Calculated properties

WCl6 (g) + 3 SiH4 (g) = W (s) + 3 SiCl2 (g) + 6 H2 (g)
functional: ωB97M(2) with measured sublimation enthalpies
remark: the same calculation in ωB97M-V missed its lab check
ΔH_298K for the reaction: 0.16 eV

MoO2F2 (g) + 3 CH3OH (g) = Mo (s) + 3 HCHO (g) + 2 H2O (g) + 2 HF (g)
functional: ωB97M-V with measured sublimation enthalpies
remark: this method missed its lab check
ΔH_298K for the reaction: 1.84 eV